The (100) surface of tetragonal BaNiZnAs2 (barium nickel zinc arsenide) (No. 119) (8.2 Å thick) was studied in vdW-DF, where its electronic density of states near the Fermi level (within about 0.2 eV) equals 0.517 states/eV per atom.
The (001) surface of NiHfAs2 (Pnma) (19.4 Å film) was studied in optB88-vdW, where its electronic density of states near the Fermi level (within about 0.2 eV) equals 0.552 states/eV per atom.
Within HSE06 hybrid DFT, monoclinic CaLa2Ru intermetallic (No. 12) is found to have an electronic density of states near the Fermi level (within about 0.2 eV) of 0.580 states/eV per atom.
Within HSE12s, the (100) surface of BaPdGe3 (I4mm) (6.8 Å film) is found to have an electronic density of states near the Fermi level (within about 0.2 eV) of 0.406 states/eV per atom.
Within HSE06 hybrid DFT, the (10-10) surface of hexagonal ScAl2 intermetallic (No. 194) (9.2 Å thick) is found to have an electronic density of states near the Fermi level (within about 0.2 eV) of 0.559 states/eV per atom.
tetragonal MgHf2Zr intermetallic (No. 99) was studied in HSE06 hybrid DFT, where its electronic density of states near the Fermi level (within about 0.2 eV) equals 0.832 states/eV per atom and its average electron speed at the Fermi level equals 3.252 10⁵ m/s.
The (11-20) surface of hexagonal Ti4C2AsP (No. 187) (7.8 Å thick) was studied in DFT-LDA, where its electronic density of states near the Fermi level (within about 0.2 eV) equals 0.445 states/eV per atom.
Within GGA-PBEsol, the (001) surface of orthorhombic Ti2TaGe6 (titanium tantalum germanide) (No. 21) (20.2 Å thick) is found to have an electronic density of states near the Fermi level (within about 0.2 eV) of 0.543 states/eV per atom.
Within GGA-PBEsol, the (010) surface of orthorhombic W2MoVO8 (tungsten molybdenum vanadium oxide) (No. 35) (6.8 Å thick) is found to have an electronic density of states near the Fermi level (within about 0.2 eV) of 0.341 states/eV per atom, a spin polarisation of the electronic states near the Fermi level of 3.83 % and a largest atomic spin magnetic moment of 0.522 μB.
The (110) surface of Mo4Cr5 (I4/mmm) (18.9 Å film) was studied in HSE06 hybrid DFT, where its electronic density of states near the Fermi level (within about 0.2 eV) equals 0.524 states/eV per atom.
Within MVS, the (110) surface of tetragonal TiMo2 intermetallic (No. 139) (11.0 Å thick) is found to have an electronic density of states near the Fermi level (within about 0.2 eV) of 0.796 states/eV per atom.
A (0001)-oriented slab of Ir3Rh intermetallic (around 11 angstroms thick, outermost iridium swapped out for zinc) was studied in HSE06 hybrid DFT (remark: doubtful), where its electronic density of states near the Fermi level (within about 0.2 eV) equals 0.636 states/eV per atom.